Relaxed structures from a DFT study of Si on C's site near the interface of nitrided SiO2 on the polar faces of 4H-SiC

They can include metastable forms and reference structures, such as a clean host or a free molecule. Learned potentials proposed many of the starting structures, and made any amorphous part.

A periodic cell (C165H6N26O124Si245, charge +1, net moment 1 μB), relaxed in HSE06:
566
Lattice="10.6704 11.089 0 -11.524 11.089 0 -0.4669 -0.38 26.8402" pbc="T T T"
Si 5.001 7.949 0.331
C 3.201 7.309 0.553
C -3.545 11.808 0.574
C 7.571 11.817 0.554
C 0.174 7.969 0.694
N 5.397 9.628 0.715
C -9.484 13.17 0.72
C 1.596 13.163 0.726
Si -5.648 15.991 0.745
C 2.853 18.39 0.705
C -0.248 19.041 0.686
C -0.962 2.963 0.811
C -4.768 6.529 0.751
C -1.41 14.044 0.838
C 1.224 5.078 0.889
N -2.732 8.799 0.908
N 8.365 8.807 0.922
N -5.694 9.575 0.892
N 2.441 10.269 0.937
N -0.564 10.984 0.925
N 10.548 10.984 0.92
N -6.509 12.484 0.95
N 4.578 12.5 0.921
N -7.303 15.409 0.947
C 0.766 16.163 0.884
N -1.85 5.833 1.018
N -8.646 10.26 0.963
N 6.669 14.715 0.987
N 3.759 15.392 0.987
N -2.351 16.945 1.05
N -4.446 14.741 1.074
C 6.106 6.799 1.239
Si -6.075 7.861 1.302
Si 1.962 8.574 1.315
Si -1.069 9.304 1.329
Si -4 10.015 1.284
Si 7.116 10.04 1.255
Si 4.124 10.801 1.33
Si -1.804 12.236 1.341
Si 9.314 12.246 1.324
Si 1.56 19.646 1.343
Si -1.472 20.392 1.323
Si 0.77 3.347 1.443
Si -2.322 4.15 1.45
Si 2.965 5.534 1.433
Si -3.056 7.085 1.412
Si -6.956 10.764 1.387
Si -9.939 11.426 1.378
Si 1.137 11.432 1.375
Si -4.847 13.009 1.402
Si 6.257 13.015 1.362
Si -7.745 13.695 1.377
Si 3.328 13.702 1.374
Si 0.33 14.434 1.446
Si 5.412 15.882 1.448
Si 2.508 16.62 1.444
Si -0.165 6.262 1.483
Si -2.759 15.25 1.491
Si -0.618 17.353 1.488
Si -3.526 18.229 1.509
Si 5.196 7.576 2.855
C -6.1 7.775 3.212
C 1.945 8.499 3.204
C -0.989 9.247 3.23
C -3.965 10.017 3.206
C 7.174 10.085 3.186
C 4.155 10.77 3.213
C -1.836 12.223 3.239
C 9.277 12.247 3.223
C 6.29 12.956 3.248
C 1.572 19.589 3.239
C -1.378 20.338 3.23
C 0.739 3.324 3.304
C -2.263 4.094 3.311
C 2.852 5.511 3.302
C -0.122 6.289 3.329
C -3.117 7.055 3.286
C -6.949 10.733 3.268
C -9.938 11.475 3.263
C 1.155 11.47 3.257
C -4.79 12.902 3.271
C -7.804 13.678 3.265
C 3.291 13.696 3.265
C 0.331 14.423 3.31
C -2.669 15.174 3.343
C 5.435 15.923 3.311
C 2.469 16.657 3.308
C -0.511 17.371 3.335
C -3.426 18.144 3.362
C -5.613 15.804 3.557
Si 3.643 9.069 3.779
Si 0.307 1.609 3.899
Si 2.433 3.799 3.925
Si -0.549 4.561 3.933
Si -3.537 5.331 3.931
Si 1.589 6.776 3.911
Si -1.411 7.54 3.916
Si -4.394 8.292 3.874
Si -7.382 9.005 3.876
Si 0.7 9.745 3.877
Si -2.265 10.489 3.868
Si 8.874 10.524 3.853
Si -5.237 11.203 3.901
Si 5.865 11.243 3.882
Si -8.232 11.955 3.902
Si 2.864 11.979 3.885
Si -0.121 12.696 3.9
Si -3.105 13.437 3.922
Si 7.988 13.451 3.899
Si -6.076 14.089 3.925
Si 5.006 14.187 3.905
Si 2.035 14.926 3.925
Si -0.953 15.65 3.949
Si 4.165 17.155 3.917
Si 1.188 17.876 3.921
Si 0.313 20.836 3.887
Si 4.543 5.837 4.02
Si 6.925 8.367 3.968
Si -3.917 16.417 3.984
Si -1.754 18.627 3.95
C 3.735 8.987 5.71
C 0.309 1.607 5.787
C 2.453 3.826 5.807
C -0.541 4.567 5.808
C -3.533 5.324 5.808
C 1.598 6.783 5.797
C -1.404 7.536 5.798
C -4.395 8.278 5.779
C 6.74 8.293 5.831
C -7.378 9.003 5.781
C 0.737 9.732 5.769
C -2.255 10.478 5.768
C 8.851 10.484 5.759
C -5.239 11.217 5.796
C 5.863 11.225 5.779
C -8.226 11.961 5.793
C 2.877 11.957 5.776
C -0.117 12.694 5.787
C -3.103 13.438 5.807
C 7.994 13.44 5.788
C -6.083 14.156 5.82
C 5.015 14.183 5.79
C 2.032 14.922 5.805
C -0.959 15.658 5.822
C 4.163 17.151 5.8
C 1.177 17.879 5.809
C -1.8 18.63 5.826
C 0.314 20.828 5.782
C 4.58 6.033 5.867
C -3.943 16.418 5.857
Si 0.74 3.332 6.418
Si -2.258 4.084 6.41
Si 2.869 5.549 6.446
Si -0.123 6.302 6.411
Si -3.112 7.047 6.424
Si -6.095 7.782 6.424
Si 5.014 7.777 6.401
Si 2.024 8.505 6.402
Si -0.971 9.255 6.415
Si -3.96 9.991 6.418
Si 7.151 10.015 6.435
Si -6.948 10.725 6.422
Si 4.157 10.72 6.391
Si -9.933 11.459 6.407
Si 1.167 11.455 6.395
Si -1.823 12.195 6.407
Si 9.273 12.203 6.402
Si -4.803 12.933 6.439
Si 6.289 12.95 6.417
Si -7.792 13.68 6.428
Si 3.312 13.686 6.41
Si 0.323 14.421 6.42
Si -2.671 15.168 6.433
Si 5.434 15.912 6.425
Si 2.462 16.65 6.423
Si -0.531 17.391 6.433
Si 1.593 19.602 6.431
Si -1.387 20.353 6.428
Si -5.653 15.889 6.454
Si -3.506 18.14 6.46
C -1.399 1.105 8.277
C 0.743 3.335 8.296
C -2.263 4.088 8.28
C -5.241 4.82 8.31
C 2.879 5.556 8.311
C -0.125 6.307 8.285
C -3.109 7.043 8.313
C -6.098 7.776 8.313
C 5.004 7.777 8.298
C -9.083 8.51 8.326
C 2.022 8.509 8.302
C -0.967 9.258 8.304
C -3.961 9.99 8.307
C 7.141 10.002 8.316
C -6.951 10.725 8.315
C 4.15 10.718 8.291
C 1.169 11.45 8.273
C -9.931 11.453 8.284
C -1.823 12.189 8.28
C -4.806 12.945 8.322
C 6.289 12.95 8.304
C -7.784 13.689 8.3
C 3.316 13.688 8.286
C 0.321 14.422 8.297
C -2.682 15.174 8.298
C -5.663 15.9 8.332
C 2.462 16.649 8.298
C -0.546 17.395 8.303
C -3.524 18.133 8.338
C -1.394 20.353 8.316
Si -0.998 2.838 8.868
Si -3.959 3.592 8.935
Si 1.166 5.093 8.897
Si -1.822 5.804 8.932
Si -4.818 6.545 8.945
Si 0.304 8.02 8.943
Si -2.675 8.769 8.94
Si 5.43 9.492 8.942
Si 2.442 10.231 8.943
Si -11.631 10.986 8.942
Si -0.531 10.98 8.934
Si -3.526 11.712 8.942
Si 7.57 11.723 8.942
Si 4.58 12.45 8.93
Si -6.518 12.451 8.947
Si -9.482 13.165 8.893
Si 1.619 13.163 8.885
Si -1.418 13.921 8.875
Si 3.727 15.413 8.948
Si 0.75 16.182 8.898
Si -5.241 17.633 8.947
Si -7.801 7.277 8.96
Si 3.3 7.277 8.951
Si -5.669 9.492 8.95
Si -8.66 10.234 8.96
Si -4.379 14.675 8.952
Si -7.371 15.411 8.959
Si -2.24 16.889 8.95
Si -0.124 19.111 8.961
Si -3.098 19.865 8.953
C -1.007 2.835 10.714
C 1.627 13.153 10.743
C -1.43 13.921 10.72
C -3.953 3.597 10.827
C 1.169 5.107 10.752
C -1.819 5.8 10.83
C -4.816 6.544 10.838
C 0.288 8.016 10.85
C -2.675 8.778 10.83
C -5.677 9.482 10.847
C 5.421 9.482 10.84
C -11.626 10.993 10.844
C -0.526 10.99 10.835
C -3.527 11.719 10.834
C 7.569 11.725 10.834
C -6.525 12.452 10.838
C 4.573 12.451 10.823
C -9.473 13.154 10.75
C -4.376 14.683 10.839
C 0.747 16.195 10.754
C -2.243 16.887 10.845
C -5.242 17.633 10.839
C -3.101 19.87 10.84
C -7.811 7.268 10.864
C 3.288 7.269 10.855
C -8.668 10.227 10.868
C 2.432 10.227 10.852
C -7.371 15.415 10.86
C 3.727 15.415 10.853
C -0.141 19.106 10.866
Si 0.737 3.333 11.144
Si 0.314 14.421 11.144
Si -1.382 1.145 11.44
Si -2.226 4.064 11.436
Si -3.101 7.047 11.431
Si -1.806 12.23 11.438
Si -4.817 12.959 11.443
Si 6.278 12.963 11.437
Si -2.649 15.15 11.446
Si -3.527 18.137 11.438
Si -5.227 4.821 11.476
Si 2.849 5.54 11.487
Si -0.116 6.277 11.485
Si -6.106 7.75 11.494
Si 4.992 7.751 11.489
Si -9.107 8.493 11.491
Si 1.992 8.495 11.476
Si -0.971 9.28 11.469
Si -3.97 9.997 11.454
Si 7.125 10.001 11.454
Si -6.951 10.723 11.464
Si 4.147 10.724 11.453
Si -9.929 11.483 11.507
Si 1.171 11.482 11.496
Si -7.814 13.688 11.463
Si 3.285 13.687 11.456
Si -5.652 15.91 11.479
Si 2.424 16.628 11.491
Si -0.539 17.364 11.495
Si -1.399 20.371 11.482
C 0.737 3.328 12.866
C 0.312 14.417 12.866
C -1.366 1.173 13.335
C -3.094 7.06 13.293
C -3.983 10.008 13.337
C 7.111 10.011 13.337
C 4.14 10.712 13.341
C -1.791 12.259 13.334
C -4.835 12.971 13.309
C 6.259 12.975 13.305
C -3.522 18.148 13.3
C -2.191 4.052 13.353
C -5.189 4.832 13.388
C 2.826 5.503 13.42
C -0.126 6.254 13.436
C -6.125 7.72 13.413
C 4.971 7.721 13.408
C -9.127 8.481 13.374
C 1.971 8.486 13.359
C -0.981 9.314 13.376
C -6.957 10.708 13.352
C -7.833 13.701 13.368
C 3.266 13.701 13.362
C -2.616 15.138 13.361
C -5.615 15.92 13.39
C 2.4 16.589 13.426
C -0.552 17.339 13.445
C -1.409 20.403 13.388
C -9.93 11.505 13.491
C 1.17 11.506 13.48
Si 0.361 1.842 13.891
Si -2.689 2.36 13.92
Si 2.213 3.737 13.879
Si -0.371 4.384 13.892
Si -3.431 5.334 13.915
Si -1.417 7.587 13.949
Si -7.412 8.979 13.931
Si 3.686 8.983 13.916
Si -2.291 10.554 13.942
Si 8.803 10.557 13.944
Si -5.264 11.248 13.94
Si 5.829 11.253 13.939
Si -0.063 12.928 13.887
Si -3.113 13.445 13.924
Si 1.789 14.823 13.88
Si -0.795 15.469 13.896
Si -3.857 16.421 13.921
Si -6.543 5.961 14.05
Si 4.553 5.961 14.046
Si -4.394 8.263 13.964
Si 6.701 8.265 13.964
Si -8.187 11.977 13.998
Si 2.911 11.978 13.993
Si -6.099 14.216 13.984
Si 4.996 14.218 13.985
Si -1.845 18.672 13.957
Si 1.569 6.736 14.069
Si -10.376 9.742 14.069
Si 0.721 9.745 14.055
Si 1.14 17.817 14.086
C 0.738 3.304 15.178
C 0.315 14.386 15.179
H -4.38 8.258 15.444
H 6.71 8.262 15.444
O -3.147 5.467 15.528
O 3.485 8.945 15.536
O -3.575 16.549 15.535
O -2.712 2.196 15.559
O -7.613 8.929 15.553
O -2.545 10.74 15.577
O 8.543 10.746 15.576
O -7.882 12.057 15.618
O 3.21 12.059 15.615
O -3.131 13.278 15.562
O 4.542 5.67 15.684
N -1.595 7.794 15.66
N -5.219 11.499 15.681
N 5.868 11.507 15.681
N -6.146 14.192 15.744
N 4.941 14.196 15.747
O 4.117 16.763 15.688
N -2.022 18.869 15.668
N 1.63 6.806 15.846
N 0.736 9.436 15.8
N 0.312 20.511 15.813
N 1.196 17.877 15.867
Si -3.601 11.845 16.188
Si 7.488 11.852 16.184
H 0.722 3.277 16.266
Si -8.969 8.428 16.288
Si 2.129 8.447 16.271
Si -6.464 12.552 16.274
Si 4.622 12.558 16.282
H 0.301 14.356 16.266
Si -2.119 6.339 16.419
Si -2.545 17.416 16.429
O -0.749 5.46 16.678
Si -0.619 8.793 16.685
Si -6.518 15.581 16.721
Si 4.58 15.587 16.727
O -1.178 16.536 16.698
Si -1.045 19.866 16.692
Si 0.601 6.269 17.147
Si 0.168 17.346 17.182
O -4.984 5.189 17.701
O -2.89 6.787 17.738
O 0.026 7.694 17.704
O -5.421 16.275 17.704
O -3.316 17.864 17.749
O -0.409 18.773 17.723
O -8.523 8.415 17.818
O 2.59 8.449 17.798
O -1.299 9.716 17.827
O -3.619 11.966 17.768
O 7.476 11.967 17.763
O -7.609 15.009 17.82
O 3.496 15.023 17.838
O -1.739 20.793 17.82
O -6.627 12.591 17.886
O 4.456 12.604 17.896
Si -4.242 6.372 18.505
Si -4.664 17.442 18.517
O 1.14 5.676 18.581
O 0.686 16.742 18.622
O -5.16 7.695 18.679
O 5.95 7.68 18.713
Si -7.537 13.658 18.721
Si 3.558 13.674 18.746
O 0.253 0.675 18.84
O -0.176 11.779 18.865
O -9.019 13.068 18.943
O 2.068 13.095 18.962
Si -1.098 10.489 19.225
Si 10.001 10.479 19.213
Si 2.456 8.883 19.328
O 6.007 10.346 19.307
O -5.098 10.351 19.308
Si -3.922 11.47 19.264
Si 7.182 11.468 19.259
Si -8.656 8.849 19.35
O -9.063 10.413 19.358
O 2.053 10.446 19.351
Si -9.819 11.83 19.558
Si 1.28 11.85 19.575
Si -5.59 8.851 19.729
Si 5.517 8.852 19.741
O -2.551 10.82 19.772
O 8.55 10.812 19.764
O -3.691 5.846 19.923
O -4.113 16.892 19.925
Si 0.639 6.431 19.965
O 1.398 7.881 20.047
O -7.178 8.784 19.985
O 3.926 8.792 19.984
Si 0.217 17.467 20.035
O -0.993 6.241 20.075
O -4.13 12.806 20.149
O 6.977 12.803 20.139
O 0.977 18.922 20.089
O -6.891 13.844 20.181
O 4.182 13.854 20.218
O -1.424 17.305 20.157
O -0.395 9.839 20.576
O -0.819 20.922 20.565
Si -2.318 5.527 20.711
O -2.208 3.899 20.794
Si -2.764 16.595 20.759
O -2.647 14.971 20.881
O -4.902 8.477 21.134
O 6.202 8.499 21.161
O -10.1 11.964 21.162
O 1.007 11.956 21.184
Si -3.197 2.72 21.313
O 1.143 5.742 21.346
Si -3.646 13.782 21.355
O 0.714 16.755 21.41
Si -6.431 13.641 21.704
Si 4.675 13.689 21.741
Si -10.895 10.699 21.824
Si 0.199 10.696 21.838
O -5.033 14.443 21.921
O 6.095 14.458 21.887
O -2.528 6.086 22.205
O -3.48 10.404 22.178
O 7.576 10.511 22.151
O -6.096 12.121 22.163
O 4.978 12.153 22.192
O -3.058 17.177 22.236
O -2.437 1.896 22.489
Si -4.49 9.196 22.5
Si 6.636 9.263 22.495
O -2.916 12.919 22.518
O -7.644 14.104 22.657
O 3.527 14.21 22.737
O -0.578 0.086 22.761
O -9.853 9.936 22.804
O 1.242 9.914 22.817
O -1.001 11.173 22.785
Si 1.254 5.775 22.935
Si -2.563 11.418 23.018
Si 8.545 11.481 22.995
Si 0.798 16.865 23.013
O 1.636 4.269 23.346
O -5.762 9.798 23.286
O 5.351 9.802 23.316
O 2.459 6.808 23.401
O -3.76 8.123 23.412
O 7.445 8.244 23.416
Si -3.386 6.57 23.463
O 1.369 15.463 23.547
Si -3.845 17.754 23.488
O 1.825 18.015 23.478
Si -6.241 11.306 23.555
Si 4.862 11.321 23.571
O -4.725 5.686 23.665
O -5.315 17.057 23.656
O -0.606 17.186 23.75
Si 2.996 3.596 23.85
O -0.037 6.228 23.782
O -7.8 11.296 23.898
O 3.309 11.254 23.933
Si 2.726 14.75 24.021
Si 2.024 10.337 24.173
Si -9.075 10.359 24.166
O 3.892 4.807 24.44
O -6.556 7.298 24.646
O -2.91 11.106 24.586
O 8.196 11.156 24.56
Si 5.188 5.627 24.816
Si -5.834 5.856 24.818
O -2.476 6.486 24.773
Si 2.832 7.418 24.821
Si -8.145 7.519 24.794
O -5.389 11.954 24.793
O 5.714 11.975 24.801
O 3.744 15.758 24.77
O -2.995 17.549 24.829
O 2.568 8.981 24.89
O -8.558 9.054 24.936
O -8.954 13.649 25.004
O 2.192 13.611 25.043
Si -0.979 6.079 25.102
O -10.024 11.224 25.139
Si -1.471 17.125 25.116
O -0.083 2.147 25.226
O 1.086 11.2 25.156
O -0.5 13.24 25.244
O 4.499 7.165 25.344
O -2.833 2.41 25.369
O -3.27 13.453 25.386
O -1.063 4.49 25.461
Si -3.931 11.95 25.534
Si 7.181 11.993 25.52
O -1.578 15.554 25.513
Si 1.396 1.653 25.685
Si 0.985 12.737 25.69
Si -1.364 2.941 25.835
Si -1.808 13.993 25.861
O -5.67 15.956 26.031
O 2.174 6.635 26.068
O -0.413 7.21 26.145
O 2.097 17.807 26.145
O -0.799 18.234 26.132
O -5.019 5.89 26.207
H 0.782 4.693 26.641
H 0.344 15.785 26.635
